Simulation summary

Calculations on LiCoAlF6 [No. 146] with r2SCAN+U yield a formation energy from the elements of -3.2 eV atom⁻¹.

With r2SCAN+rVV10, we obtain for InSiSe3 [No. 12] a formation energy from the elements of -0.6 eV atom⁻¹.

With r2SCAN+U, we obtain for FeSb2O6 [P-31m] a formation energy from the elements of -1.6 eV atom⁻¹.

Calculations on RaBa2Sb2 [No. 164] with r2SCAN+rVV10 yield a formation energy from the elements of -1.2 eV atom⁻¹.